DFT results

Crystal & System & Theory & Remark & Piezoelectric constant e33 [C m⁻²] & Piezoelectric constant e31 [C m⁻²] & Piezoelectric constant e32 [C m⁻²] & Piezoelectric constant e15 [C m⁻²] & Piezoelectric constant e24 [C m⁻²] \\
\hline
polar orthorhombic (Pca21) Hf0.5Zr0.5O2 with Y on 6.25% of the cation sites and compensating vacancies on 1.56% of the O sites & (111) film at +3% biaxial strain, one quasi-random Hf15Zr15Y2O63 cell, single domain, axis 1 the long one and 3 along the polarization as counted from fluorite & LDA & not checked against measurements & -1.63 & -2.16 & -2.10 & -0.27 & 0.88 \\